Fe3Ba4S6F4 in #62 by DFT-r2SCAN => separation of the two highest valence bands in the VBM spin channel 0.00 eV
RbCeBeSe3 in P21/m by r2SCAN+rVV10 => m_e* (DOS) 16 mₑ, conduction band effective density of states N_c at 300 K 1.6e+21 per cm³, energy offset of the next same-spin conduction band 0.00 eV, absolute energy difference between the majority- and minority-spin conduction band edges 0.19 eV, effective mass of holes 44 mₑ, hole DOS mass m_dh 17 mₑ
NpAcBaO6 in #163 by r2SCAN shifted to the HSE06 gap+SOC => refractive index at 589 nm (E ⊥ c) 2.09, index of refraction along c at a wavelength of 589 nm 1.93
Sn3Ca2SrTe6 in #12 by r2SCAN+rVV10 => electron effective mass along b 0.22 mₑ, m_e* at 24° from [101] 0.23 mₑ, m_e* at 18° from [10−1] 1.5 mₑ
NaPO3 in #62 by DFT-r2SCAN => effective mass of electrons 0.54 mₑ
Ru4LaP4 in #123 by DFT-r2SCAN => occupation n_3p per P atom 3.3, mean energy of the filled phosphorus 3p states measured from the Fermi level -4.90 eV
CoAs2O6 in #162 by r2SCAN+U => effective mass of electrons in the (001) plane 0.34 mₑ, effective mass of electrons along the crystallographic c axis 0.44 mₑ
In5AtBr4 in #12 by r2SCAN+rVV10 shifted to the HSE06 gap => calculated absorption onset relative to the band gap 0.25 eV, photon energy hν at the 10 per micron onset of direct absorption 2.15 eV, α at 589 nm (direct transitions only) 8.0 per μm, limiting efficiency of a 0.5-micrometre-thick solar cell based on the direct absorption spectrum 24.7 %
C14H8N2O6U in #2 by r2SCAN+rVV10 => occupation n_5f per U atom 2.6, mean energy of the filled uranium 5f states measured from the valence band edge -2.71 eV, occupation n_2p per C atom 2.6, mean energy of the filled carbon 2p states measured from the valence band edge -5.02 eV, occupation n_2p per O atom 4.5, mean energy of the filled oxygen 2p states measured from the valence band edge -3.86 eV
HfCoNiCu in Pmmm by DFT-r2SCAN => electronic DOS at the Fermi energy 0.15 per eV per atom
SmH2Br in #166 by r2SCAN+rVV10 => atomic volume 17 A^3/atom
BiCl3 in #162 by r2SCAN+rVV10 => average net Bader charge per Bi atom 1.75 e, average net Bader charge per Cl atom -0.58 e
TlPuO5C in #194 by DFT-HSE06 => calculated electronic band gap 4.5 eV
RbSrScF6 in Imma by DFT-r2SCAN => energy offset between the first and second valence bands 0.04 eV
Au6CuBa2Ge in #166 by DFT-r2SCAN => Ba-5d N(E_F) per eV per Ba atom 0.57, Cu-3d N(E_F) per eV per Cu atom 0.14, Au-5d N(E_F) per eV per Au atom 0.077, Ge-4s N(E_F) per eV per Ge atom 0.13, Ge-4p N(E_F) per eV per Ge atom 0.38
InCa5 in #12 by DFT-r2SCAN => atomic volume 38 A^3/atom